ordered Hf0.25Zr0.75CoPtIn (#215)
functional: HSE06 hybrid DFT
density of states within about 0.4 eV of the Fermi level: 0.147 states/eV per atom
spin polarisation near the Fermi level: 60.72 %
largest spin moment on one atom: 1.929 μB